At the ωB97X-D3(BJ) level, gaseous Ru(CO)5⁻ (doublet, anion of: pentacarbonylruthenium) shows a net atomic charge of ruthenium in the Hirshfeld scheme of 0.13 e, a lowest Hirshfeld charge on any carbonyl ligand of -0.33 e, a highest sum of the C and O Hirshfeld charges within one carbonyl ligand of -0.18 e, a Ru Hirshfeld spin population of 0.24, a lowest Hirshfeld ligand spin population ρ_s(CO) of 0.03 and a highest Hirshfeld spin population among the CO ligands of 0.60.

At the ωB97X-D3(BJ) level, gaseous RuMeF2⁻ (triplet, anion of: difluoro(methyl)ruthenium) shows a net atomic charge of ruthenium in the Hirshfeld scheme of 0.14 e, a Hirshfeld charge of the methyl ligand of -0.30 e, a Hirshfeld charge q(F) per atom of -0.42 e, a Ru Hirshfeld spin population of 1.79, a net Hirshfeld spin population (α − β) on Me of 0.01 and a Hirshfeld spin population on each F atom of 0.10.

According to ωB97X-D3(BJ), gaseous RuBr(CO)4⁺ (singlet, cation of: bromotetracarbonylruthenium) has a net atomic charge of ruthenium in the Hirshfeld scheme of 0.43 e, a net atomic charge of bromine in the Hirshfeld scheme of -0.08 e, a lowest Hirshfeld charge on any carbonyl ligand of 0.14 e and a highest sum of the C and O Hirshfeld charges within one carbonyl ligand of 0.18 e.

According to ωB97X-D3(BJ), gaseous RuCl(CO)⁻ (triplet, anion of: carbonylchlororuthenium) has a net atomic charge of ruthenium in the Hirshfeld scheme of -0.01 e, a net atomic charge of chlorine in the Hirshfeld scheme of -0.54 e, a net Hirshfeld charge on coordinated CO of -0.46 e, a Ru Hirshfeld spin population of 1.99, a Cl Hirshfeld spin population of 0.03 and a Hirshfeld fragment spin population ρ_spin of the carbonyl ligand of -0.01.

According to ωB97X-D3(BJ), gaseous RuCp(dmpd) (name: (cyclopentadienyl)(2,4-dimethylpentadienyl)ruthenium) has a net atomic charge of ruthenium in the Hirshfeld scheme of 0.34 e, a total Hirshfeld charge of the cyclopentadienyl group of -0.11 e and a Hirshfeld charge on the 2,4-dimethylpentadienyl ligand of -0.23 e.

At the ωB97X-D3(BJ) level, gaseous RuCl3⁺ (triplet, cation of: ruthenium trichloride) shows a net atomic charge of ruthenium in the Hirshfeld scheme of 0.63 e, a Hirshfeld charge q(Cl) per atom of 0.12 e, a Ru Hirshfeld spin population of 1.51 and a Hirshfeld spin population on each Cl atom of 0.17.

According to ωB97X-D3(BJ), gaseous RuBr4⁺ (doublet, cation of: ruthenium tetrabromide) has a net atomic charge of ruthenium in the Hirshfeld scheme of 0.49 e, a Hirshfeld charge q(Br) per atom of 0.13 e, a Ru Hirshfeld spin population of 0.59 and a Hirshfeld spin population on each Br atom of 0.10.

At the ωB97X-D3(BJ) level, gaseous RuHCl⁻ (quartet, anion of: chlorohydridoruthenium) shows a net atomic charge of ruthenium in the Hirshfeld scheme of -0.22 e, a net atomic charge of hydrogen in the Hirshfeld scheme of -0.27 e, a net atomic charge of chlorine in the Hirshfeld scheme of -0.51 e, a Ru Hirshfeld spin population of 2.86, a H Hirshfeld spin population of 0.03 and a Cl Hirshfeld spin population of 0.11.

At the ωB97X-D3(BJ) level, gaseous RuCp (name: (cyclopentadienyl)ruthenium) shows a net atomic charge of ruthenium in the Hirshfeld scheme of 0.29 e, a total Hirshfeld charge of the cyclopentadienyl group of -0.29 e, a Ru Hirshfeld spin population of 0.86 and a Hirshfeld spin population on the Cp ligand of 0.14.

At the ωB97X-D3(BJ) level, gaseous RuO2Br⁺ (triplet, cation of: bromodioxoruthenium) (remark: a ground state's spin is unsure) shows a net atomic charge of ruthenium in the Hirshfeld scheme of 1.00 e, a Hirshfeld charge q(O) per atom of -0.12 e, a net atomic charge of bromine in the Hirshfeld scheme of 0.24 e, a Ru Hirshfeld spin population of 1.15, a Hirshfeld spin population on each O atom of 0.18 and a Br Hirshfeld spin population of 0.49.

At the ωB97X-D3(BJ) level, gaseous Ru(CO)4(thf)⁺ (doublet, cation of: tetracarbonyl(tetrahydrofuran)ruthenium) shows a net atomic charge of ruthenium in the Hirshfeld scheme of 0.33 e, a lowest Hirshfeld charge on any carbonyl ligand of 0.07 e, a highest sum of the C and O Hirshfeld charges within one carbonyl ligand of 0.11 e, a Hirshfeld charge on the tetrahydrofuran ligand of 0.31 e, a Ru Hirshfeld spin population of 0.68 and a lowest Hirshfeld ligand spin population ρ_s(CO) of 0.06.

According to ωB97X-D3(BJ), gaseous Ru(PhEt)(cod)⁺ (doublet, cation of: (1,5-cyclooctadiene)(ethylbenzene)ruthenium) has a net atomic charge of ruthenium in the Hirshfeld scheme of 0.40 e, a Hirshfeld charge on the ethylbenzene ligand of 0.40 e, a Hirshfeld charge on the 1,5-cyclooctadiene ligand of 0.19 e, a Ru Hirshfeld spin population of 0.71, a Hirshfeld spin population on the ethylbenzene ligand of 0.10 and a Hirshfeld spin population on the 1,5-cyclooctadiene ligand of 0.19.

At the ωB97X-D3(BJ) level, gaseous RuH2(CO)⁺ (doublet, rearranged, cation of: carbonyldihydridoruthenium) (remark: a ground state's spin is unsure) shows a net atomic charge of ruthenium in the Hirshfeld scheme of 0.73 e, a Hirshfeld charge q(H) per atom of 0.07 e, a Ru Hirshfeld spin population of 0.98 and a Hirshfeld spin population on each H atom of 0.01.

According to ωB97X-D3(BJ), gaseous Ru(C4H6)(CO)2⁺ (doublet, cation of: (butadiene)dicarbonylruthenium) has a net atomic charge of ruthenium in the Hirshfeld scheme of 0.39 e, a Hirshfeld charge on the butadiene ligand of 0.42 e, a Hirshfeld partial charge on each coordinated CO of 0.09 e, a Ru Hirshfeld spin population of 0.97, a Hirshfeld spin population on the butadiene ligand of 0.02 and a Hirshfeld spin density on each carbonyl ligand of 0.00.

At the ωB97X-D3(BJ) level, gaseous RuOF3 (name: trifluorooxoruthenium) shows a net atomic charge of ruthenium in the Hirshfeld scheme of 0.94 e, a net atomic charge of oxygen in the Hirshfeld scheme of -0.21 e, a minimum Hirshfeld charge on a single F atom of -0.25 e, a most positive Hirshfeld charge on a single F atom of -0.24 e, a Ru Hirshfeld spin population of 0.68 and an O Hirshfeld spin population of 0.18.

At the ωB97X-D3(BJ) level, gaseous RuCpEt(CO)2⁻ (doublet, anion of: dicarbonyl(cyclopentadienyl)(ethyl)ruthenium) shows a net atomic charge of ruthenium in the Hirshfeld scheme of 0.31 e, a total Hirshfeld charge of the cyclopentadienyl group of -0.41 e, a net Hirshfeld charge on the Et ligand of -0.29 e, a lowest Hirshfeld charge on any carbonyl ligand of -0.37 e, a highest sum of the C and O Hirshfeld charges within one carbonyl ligand of -0.25 e and a Ru Hirshfeld spin population of 0.32.

At the ωB97X-D3(BJ) level, gaseous RuF2(OH)⁻ (quintet, anion of: difluoro(hydroxo)ruthenium) (remark: a ground state's spin is unsure) shows a net atomic charge of ruthenium in the Hirshfeld scheme of 0.34 e, a minimum Hirshfeld charge on a single F atom of -0.48 e, a most positive Hirshfeld charge on a single F atom of -0.45 e, a Hirshfeld charge of the hydroxo ligand of -0.40 e, a Ru Hirshfeld spin population of 3.43 and a lowest integrated spin density on a single F atom (Hirshfeld partitioning) of 0.16.

At the ωB97X-D3(BJ) level, gaseous RuOBr4 (name: tetrabromooxoruthenium) shows a net atomic charge of ruthenium in the Hirshfeld scheme of 0.57 e, a net atomic charge of oxygen in the Hirshfeld scheme of -0.13 e and a Hirshfeld charge q(Br) per atom of -0.11 e.

At the ωB97X-D3(BJ) level, gaseous RuCpMe(CO) (name: carbonyl(cyclopentadienyl)(methyl)ruthenium) shows a net atomic charge of ruthenium in the Hirshfeld scheme of 0.33 e, a total Hirshfeld charge of the cyclopentadienyl group of -0.03 e, a Hirshfeld charge of the methyl ligand of -0.20 e and a net Hirshfeld charge on coordinated CO of -0.10 e.

At the ωB97X-D3(BJ) level, gaseous RuI2(CO)⁺ (doublet, cation of: carbonyldiiodoruthenium) (remark: a ground state's spin is unsure) shows a net atomic charge of ruthenium in the Hirshfeld scheme of 0.52 e, a Hirshfeld charge q(I) per atom of 0.18 e, a net Hirshfeld charge on coordinated CO of 0.11 e, a Ru Hirshfeld spin population of 0.70, a Hirshfeld spin population on each I atom of 0.16 and a Hirshfeld fragment spin population ρ_spin of the carbonyl ligand of -0.02.

According to ωB97X-D3(BJ), gaseous RuI4⁺ (doublet, cation of: ruthenium tetraiodide) has a net atomic charge of ruthenium in the Hirshfeld scheme of 0.29 e, a Hirshfeld charge q(I) per atom of 0.18 e, a Ru Hirshfeld spin population of 0.58 and a Hirshfeld spin population on each I atom of 0.10.

According to ωB97X-D3(BJ), gaseous RuOBr3 (name: tribromooxoruthenium) has a net atomic charge of ruthenium in the Hirshfeld scheme of 0.57 e, a net atomic charge of oxygen in the Hirshfeld scheme of -0.21 e, a minimum Hirshfeld charge on a single Br atom of -0.13 e, a most positive Hirshfeld charge on a single Br atom of -0.12 e, a Ru Hirshfeld spin population of 0.61 and an O Hirshfeld spin population of 0.20.

At the ωB97X-D3(BJ) level, gaseous Ru(CO)(N2)⁻ (doublet, anion of: carbonyl(dinitrogen)ruthenium) shows a net atomic charge of ruthenium in the Hirshfeld scheme of -0.40 e, a net Hirshfeld charge on coordinated CO of -0.41 e, a Hirshfeld charge on the dinitrogen ligand of -0.20 e, a Ru Hirshfeld spin population of 1.07, a Hirshfeld fragment spin population ρ_spin of the carbonyl ligand of -0.05 and a Hirshfeld spin population on the dinitrogen ligand of -0.02.

According to ωB97X-D3(BJ), gaseous Ru(EtCp)Me⁻ (doublet, anion of: (ethylcyclopentadienyl)(methyl)ruthenium) (remark: a ground state's spin is unsure) has a net atomic charge of ruthenium in the Hirshfeld scheme of 0.12 e, a Hirshfeld group charge of the ethyl-substituted Cp ligand of -0.70 e, a Hirshfeld charge of the methyl ligand of -0.42 e, a Ru Hirshfeld spin population of 0.85, a Hirshfeld spin population on the ethylcyclopentadienyl ligand of 0.10 and a net Hirshfeld spin population (α − β) on Me of 0.05.